Computed values

HSE06 gives MgCd3O4 in Pmmm a calculated band gap of 1.24 eV.

PBEsol gives Au1 Ba2 Cl1 O2 in R-3m, #166 (under biaxial strain of +2% in the (11-20) plane, other dimensions fixed) an energy relative to the unstrained cell of 6.023 meV/atom and a mean in-plane stress, positive in tension of 1.828 GPa.